Simulation summary

[r2SCAN-L] Zr4CO [P2/m, #10], neutral C self-interstitial, 24 atoms per supercell: DOS near E_F (about ±0.4 eV) = 0.595 states/eV per atom